Calculations on tetragonal lead titanate (space group P4mm) (-3% equibiaxial strain in (001)) with PBEsol on HSE06 bands + spin-orbit coupling yield a directionally averaged hole mobility at room temperature of 65.34 cm²/(V s), an average hole mobility in the strained plane at room temperature of 79.64 cm²/(V s) and a μ_p normal to the strained plane at room temperature of 36.72 cm²/(V s).
With PBEsol on HSE06 bands + spin-orbit coupling, we obtain for TiSi3C4 (space group P-4m2) a directionally averaged hole mobility at room temperature of 278.9 cm²/(V s), a basal-plane hole mobility at room temperature of 246.8 cm²/(V s), an out-of-plane (c-axis) hole mobility at room temperature of 343.1 cm²/(V s), an average hole mobility in the strained plane at room temperature of 246.8 cm²/(V s) and a μ_p normal to the strained plane at room temperature of 343.1 cm²/(V s).